{"formula": "ScAlInTe4", "sg": "Imma", "xc": "PET-MAD-S 1.6 (machine-learned potential)", "formation energy from the elements [eV atom⁻¹]": -0.77}
{"formula": "MgTlO₆I", "sg": "P312", "xc": "SevenNet-0 (machine-learned potential)", "formation energy from the elements [eV atom⁻¹]": -1.00}
{"formula": "Sr2Ag2Ga", "sg": "C2/c", "xc": "r2SCAN+SOC", "remark": "doubtful: it includes the strain energy of another functional's geometry", "formation energy from the elements [eV atom⁻¹]": -0.33}
{"formula": "TiMo₃W₂PtAl", "sg": "Pm", "xc": "r2SCAN-L", "formation energy from the elements [eV atom⁻¹]": -0.17}
{"formula": "Ti₅V₇", "sg": "P3̄m1", "xc": "PET-OMat-S (machine-learned potential)", "formation energy from the elements [eV atom⁻¹]": 0.08}
{"formula": "UPS", "sg": "P4/nmm", "xc": "MACE-MPA-0 (machine-learned potential)", "formation energy from the elements [eV atom⁻¹]": -1.17}
{"formula": "pyrochlore Lu₂Ti₂O₇", "xc": "DFT-PBEsol", "formation energy from the elements [eV atom⁻¹]": -3.35}
{"formula": "Ba₂SrAl₂SnO₉", "sg": "P3̄m1", "xc": "LAK", "remark": "doubtful: it includes the strain energy of another functional's geometry", "formation energy from the elements [eV atom⁻¹]": -2.69}
{"formula": "AgAl₃AsPTe₂", "sg": "I2₁2₁2₁", "xc": "TPSS", "remark": "doubtful: it includes the strain energy of another functional's geometry", "formation energy from the elements [eV atom⁻¹]": -0.39}
{"formula": "Ti8Si2C3N3", "sg": "P-3m1", "xc": "r2SCAN-L", "remark": "doubtful: it includes the strain energy of another functional's geometry", "formation energy from the elements [eV atom⁻¹]": -1.25}
{"formula": "ScInAl6N8", "sg": "C2/m", "xc": "DFT-HSE06", "remark": "doubtful: it includes the strain energy of another functional's geometry", "formation energy from the elements [eV atom⁻¹]": -1.18}
{"formula": "Sc₆Bi₃SbTe₂", "sg": "C2", "xc": "DFT-r2SCAN", "formation energy from the elements [eV atom⁻¹]": -1.07}
{"formula": "Ge₉C", "sg": "Imm2", "xc": "PET-MAD-S 1.6 (machine-learned potential)", "formation energy from the elements [eV atom⁻¹]": 0.22}
{"formula": "Zr₄C₂TeSe", "sg": "P6̄m2", "xc": "DFT-HSE06", "remark": "doubtful: it includes the strain energy of another functional's geometry", "formation energy from the elements [eV atom⁻¹]": -1.25}
{"formula": "Nb3Zr3GeSi2", "sg": "P-62m", "xc": "DFT-r2SCAN", "formation energy from the elements [eV atom⁻¹]": -0.53}
{"formula": "Pd₈CuSi₂", "sg": "Immm", "xc": "DFT-PBEsol", "formation energy from the elements [eV atom⁻¹]": -0.44}